| formula | space group | system | method | remark | EA [eV] |
|---|---|---|---|---|---|
| In2Se5(1 0 0) surface | I4/m, tetragonal | 10.9 Å slab | MS0 | - | 4.48 |
| GaGeSbSe | P3m1, trigonal | two-dimensional structure, 2 layers thick | r2SCAN+D3(BJ) | doubtful | 4.29 |
| InS3Sc | - | La-for-Sc substitution in a sheet, site fraction 1/4 | r2SCAN | doubtful | 4.37 |
| VOF3 | - | neutral O vacancy in a sheet, 40-atom cell | LDA | doubtful | 6.65 |
| CdS2TeZn2(11-20) surface | P3m1, trigonal | 4.1 Å slab | r2SCAN | - | 3.28 |
| ClHNiO(0 1 0) surface | R3m, rhombohedral | 6.5 Å slab | PBEsol | - | 5.47 |
| F6HgPb2(1 1 0) surface | Immm, orthorhombic | 10.0 Å slab | PBEsol | - | 4.02 |
| F2Ra(1 1 1) surface | Fm-3m, cubic | 11.0 Å slab | HSE06 | - | 0.98 |
| AgAuNa2Te2(11-20) surface | P-6m2, hexagonal | 9.3 Å slab | HSE06 | - | 3.04 |
| AlAsGa4P4(1 0 0) surface | I-4m2, tetragonal | 3.9 Å slab | PBEsol | - | 3.60 |
| PbSn2S2Se | Cmc21 | (001) surface, 8.8 Å film | HISS | - | 3.51 |
| SnTeS4 | P2/m | sheet, 1 layer | r2SCAN+D3(BJ)-ATM | - | 5.09 |
| Br2FY | P63/mmc, hexagonal | two-dimensional structure, 2 layers thick | rev-vdW-DF2 | - | 3.77 |
| F6Tl2Zr(10-10) surface | P-3m1, trigonal | 15.8 Å slab | vdW-DF3-opt2 | - | 2.43 |
| GaNiO3 | - | (001) surface slab, ~9 Å slab cut parallel to {0001} of the hexagonal parent structure, with In occupying the outermost Ga sites | PBEsol | - | 4.01 |
| AgCd2GaSe4(1 0 0) surface | I-42m, tetragonal | 12.0 Å slab | PBEsol | - | 4.95 |